Li4BeN2 [R-3m], compare: mixture
functional: BEEF-vdW against the same mixture
reaction energy for formation from competing phases with the BEEF-vdW functional: -15 meV atom⁻¹

Ca2CoNiSi6 [Amm2], compare: mixture
functional: BEEF-vdW against the same mixture
reaction energy for formation from competing phases with the BEEF-vdW functional: 5 meV atom⁻¹

RuSb [Pnma], compare: mixture
functional: BEEF-vdW against the same mixture
reaction energy for formation from competing phases with the BEEF-vdW functional: 63 meV atom⁻¹

V2TcSi [Ama2], compare: mixture
functional: BEEF-vdW against the same mixture
reaction energy for formation from competing phases with the BEEF-vdW functional: -22 meV atom⁻¹

KTcO(PO4) [C2/c], compare: mixture
functional: BEEF-vdW against the same mixture
reaction energy for formation from competing phases with the BEEF-vdW functional: 74 meV atom⁻¹

LiOsO4 [C2/m], compare: mixture
functional: BEEF-vdW against the same mixture
remark: relaxed again to a volume 10% larger than its try's
reaction energy for formation from competing phases with the BEEF-vdW functional: 81 meV atom⁻¹

Sr2(BN2)(N3) [R-3m], compare: mixture
functional: BEEF-vdW against the same mixture
reaction energy for formation from competing phases with the BEEF-vdW functional: -42 meV atom⁻¹

CsAcCdTe3 [Cmcm], compare: mixture
functional: BEEF-vdW against the same mixture
reaction energy for formation from competing phases with the BEEF-vdW functional: -16 meV atom⁻¹

TlAgF6 [P-1], compare: mixture
functional: BEEF-vdW against the same mixture
remark: relaxed again to a volume 13% larger than its try's
reaction energy for formation from competing phases with the BEEF-vdW functional: -9 meV atom⁻¹

Sc2Co [I4/mcm], compare: mixture
functional: BEEF-vdW against the same mixture
reaction energy for formation from competing phases with the BEEF-vdW functional: 5 meV atom⁻¹

Ti4FeB6 [Cmmm], compare: mixture
functional: BEEF-vdW against the same mixture
reaction energy for formation from competing phases with the BEEF-vdW functional: 19 meV atom⁻¹

NbNS4 [P-1], compare: mixture
functional: BEEF-vdW against the same mixture
reaction energy for formation from competing phases with the BEEF-vdW functional: 3 meV atom⁻¹

Ti3N4 [C2/m], compare: mixture
functional: BEEF-vdW against the same mixture
reaction energy for formation from competing phases with the BEEF-vdW functional: 87 meV atom⁻¹

LuScF6 [Fm-3m], compare: mixture
functional: BEEF-vdW against the same mixture
reaction energy for formation from competing phases with the BEEF-vdW functional: -12 meV atom⁻¹

Mn3As2 [Ibam], compare: mixture
functional: BEEF-vdW against the same mixture
reaction energy for formation from competing phases with the BEEF-vdW functional: 55 meV atom⁻¹

ZrBe2 [P6/mmm], compare: mixture
functional: BEEF-vdW against the same mixture
reaction energy for formation from competing phases with the BEEF-vdW functional: 24 meV atom⁻¹

KNa5Bi2 [P4/mmm], compare: mixture
functional: BEEF-vdW against the same mixture
remark: relaxed again to a volume 8% larger than its try's
reaction energy for formation from competing phases with the BEEF-vdW functional: 10 meV atom⁻¹

gamma-Nb4N3 [I4/mmm], compare: mixture
functional: BEEF-vdW against the same mixture
reaction energy for formation from competing phases with the BEEF-vdW functional: 64 meV atom⁻¹

HfZrTi2Al2 [P-6m2], compare: mixture
functional: BEEF-vdW against the same mixture
reaction energy for formation from competing phases with the BEEF-vdW functional: 34 meV atom⁻¹

Cs2PdBr4 [P4/mmm], compare: mixture
functional: BEEF-vdW against the same mixture
reaction energy for formation from competing phases with the BEEF-vdW functional: -49 meV atom⁻¹